DFT results

Within r2SCAN+rVV10, SrHgNpBr6 (P312, no. 149) is found to have a field gradient Vzz (Hg) of 0.168 ×10²¹ V/m² and a field gradient's asymmetry (Hg) of 0.00.

Within r2SCAN+rVV10 and r2SCAN, Mg2CdZnSe4 (I-42m, no. 121) is found to have a hole polaron mass of 1.3 m_e.

Within r2SCAN + SOC, electrons in 8H-SiC (P63mc) is found to have a highest power factor over relaxation time (300 K) of 9.2 ×10¹⁰ W/(m K² s), a highest power factor over relaxation time (600 K) of 29 ×10¹⁰ W/(m K² s) and a highest power factor over relaxation time (900 K) of 48 ×10¹⁰ W/(m K² s).

HfZr2Ir (I-42m, no. 121) was studied in DFT-r2SCAN, where its quadrupole coupling size (Ir) equals 481 MHz and its highest NQR line (Ir) equals 261 MHz.